| crystal | symmetry | case | method | remark | result |
|---|---|---|---|---|---|
| tetragonal GaFeN2 | No. 115 | - | AM05 | doubtful: it includes the strain energy of another functional's geometry | energy of mixing from GaN and FeN in the F-43m structure 342.4 meV/atom |
| AuCu2Sn3 | P-3m1 | Ge substituting for Sn (site 2 of 3), 1 in 18 | SG4 | - | density of states within about 0.4 eV of the Fermi level 0.326 states/eV per atom |